First-principles data

Task: estimate the PBEsol result for a sheet of WMoS4 (+1.5% uniaxial strain in its plane, at right angles to a shortest lattice vector, other dimensions held).
Answer: strain energy 2.679 meV/atom and uniaxial stress (tension positive) 2.022 N/m